DFT results

Crystal	Case	Functional	Remark	Result
amorphous InGaZnO_x (In/Ga/Zn molar ratio 2/2/1)	O atom (bonded to 2 In and 2 Zn at 1.93 to 2.31 Å), pristine, quenched model 1	HSE06 on r2SCAN geometries	such values missed their lab check; a learned potential made the glass	oxygen-17 quadrupolar coupling C_Q 3.19 MHz
*SiH2Cl → *SiHCl + *H over Mo(321)	-	rev-vdW-DF2	this method missed its lab check	intrinsic activation energy of the surface step, from the adsorbed reactant 0.11 eV
reaction Cu(cyclo[CCHCHCHCH])(P(CH3)3)* → Cu(P(CH3)3)* + cyclo[CCHCHCHCH]* on Cu(111)	-	RPBE//rev-vdW-DF2	this method puts whole depositions too far uphill	ΔE_rxn (species adsorbed separately) 0.63 eV
gaseous CH3CH(CH3)NH2	-	PBE0-D3(BJ)	-	molecular dipole moment 1.26 D; energy of the highest occupied molecular orbital (HOMO) -6.86 eV; calculated ΔE_HOMO-LUMO 6.64 eV; ZPVE 317.6 kJ/mol; S°(298 K) 299 J/(mol K)